Computed values

## elpasolite Cs2F6KV
PET-OMat, quasi-harmonic to first order (on a structure that the potential relaxed and DFT didn't) results
orientationally averaged coefficient of linear thermal expansion α at 300 K from a machine-learned interatomic potential: 28.3 ppm/K
average Grüneisen parameter at 300 K from a machine-learning potential: 1.41
αa(300 K) from a machine-learned interatomic potential: 28.3 ppm/K
αb (300 K, MLIP): 28.3 ppm/K
αc (300 K, MLIP): 28.3 ppm/K

## Li2Ni5ZnAl2 (R3m)
PET-OMat, quasi-harmonic to first order (on a structure that the potential relaxed and DFT didn't) results
orientationally averaged coefficient of linear thermal expansion α at 300 K from a machine-learned interatomic potential: 14.5 ppm/K
linear thermal expansivity α averaged over 300–1000 K with a machine-learned force field: 15.9 ppm/K
average Grüneisen parameter at 300 K from a machine-learning potential: 1.71
αa(300 K) from a machine-learned interatomic potential: 14.7 ppm/K
αb (300 K, MLIP): 14.7 ppm/K
αc (300 K, MLIP): 14.3 ppm/K

## NaPb3 (Pm-3m)
PET-OMAD, quasi-harmonic to first order (on a structure that the potential relaxed and DFT didn't) results
orientationally averaged coefficient of linear thermal expansion α at 300 K from a machine-learned interatomic potential: 31.7 ppm/K
average Grüneisen parameter at 300 K from a machine-learning potential: 2.20
αa(300 K) from a machine-learned interatomic potential: 31.7 ppm/K
αb (300 K, MLIP): 31.7 ppm/K
αc (300 K, MLIP): 31.7 ppm/K

## Li3ScTe3 (R-3)
a learned potential, quasi-harmonic to first order, on a structure that the potential relaxed and DFT didn't results
orientationally averaged coefficient of linear thermal expansion α at 300 K from a machine-learned interatomic potential: 17.9 ppm/K
average Grüneisen parameter at 300 K from a machine-learning potential: 1.20
thermal pressure coefficient αK_T at 300 K (MLIP): 1.79 MPa/K
αa(300 K) from a machine-learned interatomic potential: 18.5 ppm/K
αb (300 K, MLIP): 18.5 ppm/K
αc (300 K, MLIP): 16.8 ppm/K